Calculations on ordered GaAs₀.₈₇₅P₀.₁₂₅ [F4̄3m] with r²SCAN yield a B/G ratio of 1.52, a longitudinal sound velocity vL of 5.20 km/s, a vt of 3.08 km/s, an average sound velocity of 3.41 km/s, a Debye temperature θD of 360 K and a minimal lattice thermal conductivity (k_min) of 0.80 W/m-K.
With r²SCAN, we obtain for Mg₃Ni₂Sn [Fd3̄m] a density of electronic states at εF of 0.48 per eV per atom.
With r²SCAN+rVV10, we obtain for CaAgScTe3 [Cmcm] a Vzz(Ag) of 2.78 ×10²¹ V/m², an Ag-site field-gradient asymmetry parameter of 0.13, a Vzz(Ca) of -1.01 ×10²¹ V/m², a Ca-site field-gradient asymmetry parameter of 0.50, a magnitude of the Ca quadrupole coupling constant of 1.00 MHz and a highest-frequency Ca NQR line of 0.209 MHz.
With r²SCAN+rVV10, we obtain for CsInTe₂ [C2/c] an occupation n_5p per Cs atom of 6.0, a centre of gravity of the occupied Cs 5p states with respect to the top of the valence band of -8.30 eV, an occupation n_5s per In atom of 1.1, a centre of gravity of the occupied In 5s states with respect to the top of the valence band of -5.54 eV, an occupation n_5p per In atom of 1.8 and an occupation n_5s per Te atom of 1.7.